DFT results

With PET-OMAD-S+D3(BJ) (machine-learned potential), we obtain for Cl substituting for I in ZrIBr2 (Amm2) (1 in 8) a substitution energy of -0.71 eV.
Calculations on a Te substitutional on S (TeS) in TlCd2AgS4 (I-42m, tetragonal) (site fraction 1/16) with PBEsol yield a substitution energy of 0.56 eV.
Calculations on a Sn substitutional on Pd (SnPd) in Pd2HfTe6 (P-3m1, trigonal) (site fraction 1/8) with PET-MAD-S 1.6 (machine-learned potential) (remark: doubtful: it includes the strain energy of another functional's geometry) yield a substitution energy of 0.64 eV.
With r2SCAN, we obtain for a Rh substitutional on Zn (RhZn) in rock-salt ZnO (Fm-3m, cubic) (site fraction 1/16) a substitution energy of 3.51 eV.